compound, system, method, largest chlorine–tungsten–fluorine bond angle [°], F-W-F bond angle [°]
gaseous WF2Cl3, name: trichlorodifluorotungsten, ωB97X-D3(BJ), 112, 136